Al2SiSe (space group #122), (110) face, t_film = 8.0 Å by MS-PBEl -> VBM depth below vacuum 5.2 eV
ordered Mg0.5Zn0.5O (space group #129), (100) face, t_film = 4.5 Å by r2SCAN+rVV10 -> VBM depth below vacuum 4.4 eV
SnPt3S2Se6 (space group #6), sheet, number of layers: 2 by rVV10 (remark: doubtful) -> VBM depth below vacuum 5.7 eV
Ga6Te4SeS, sheet by HISS (remark: doubtful) -> VBM depth below vacuum 6.1 eV
Y2O3, (001) film, around 13 Å in thickness by v2-sregTM -> VBM depth below vacuum 4.1 eV
In2SbBi (space group #122), (110) face, t_film = 7.0 Å by r2SCAN -> VBM depth below vacuum 4.5 eV
SrAg2Te2 (space group #15), (010) face, t_film = 8.8 Å by HSE06 -> VBM depth below vacuum 4.3 eV
Na4SnSe4 (space group #114), (001) face, t_film = 14.5 Å by WC -> VBM depth below vacuum 5.7 eV